First-principles data

formula & space group & system & theory & remark & maximum zone-center phonon frequency (no LO-TO splitting) [cm^-1] \\
\hline
AgBiO3 & C2/m & - & DFT (PBEsol) & without LO-TO splitting & 509 \\
rhombohedral RbLuTe$_2$ & R$\bar{3}$m, No. 166 & lattice fixed to that of CsLuTe$_2$ & DFT (PBEsol) & without LO-TO splitting & 141 \\
Ba3AsBr3 & Pm-3m & on the lattice of Sr3AsBr3 & r²SCAN+D3(BJ) & without LO-TO splitting & 174 \\
L12 Ni$_3$Co & Pm$\bar{3}$m, No. 221 & - & MACE-MPA-0 (machine-learned potential) & without LO-TO splitting & 261 \\
hexagonal ordered ScTe$_{0.5}$Se$_{0.5}$ & P$\bar{6}$m2, No. 187 & - & PET-OMat-S (machine-learned potential) & without LO-TO splitting & 236 \\
TaRuNiCu & Pmmm & - & HSE12 & without LO-TO splitting & 265 \\
rhombohedral ordered In$_{0.75}$Al$_{0.25}$P & R3m, No. 160 & lattice fixed to that of In$_3$AlAs$_4$ & DFT (PBEsol) & without LO-TO splitting & 382 \\
TiZn2Sb & I-4m2 & - & DFT (PBEsol) & without LO-TO splitting & 226 \\
Al4PAs3 & R3m & at 6 GPa & r2SCAN meta-GGA & without LO-TO splitting & 475 \\
monoclinic CsKAg$_2$ZrS$_4$ & P2, No. 3 & +1.2% (010) biaxial strain & r2SCAN meta-GGA & without LO-TO splitting & 369 \\
Sr2ScNbO6 & C2/m & - & DFT (PBEsol) & without LO-TO splitting & 806 \\
tetragonal SrTiPt$_2$Al & I$\bar{4}$m2, No. 119 & - & PET-MAD-S 1.6 (machine-learned potential) & without LO-TO splitting & 304 \\
tetragonal CaFe$_2$Al$_3$ & P4/mmm, No. 123 & applied [110]–[001] shear of +3.38% & HSE06 hybrid DFT & without LO-TO splitting & 349 \\
tetragonal ordered HgS$_{0.8}$Te$_{0.2}$ & I$\bar{4}$m2, No. 119 & - & r2SCAN meta-GGA & without LO-TO splitting & 256 \\
Hg2Cd3S4Se & R3m & +1% biaxial strain in the (0001) plane & r2SCAN meta-GGA & without LO-TO splitting & 286 \\
monoclinic ordered Ba$_2$ZnSb$_{0.5}$As$_{0.5}$Bi & Cm, No. 8 & lattice fixed to that of Sr$_4$Zn$_2$SbAsBi$_2$ & DFT (PBEsol) & without LO-TO splitting & 187 \\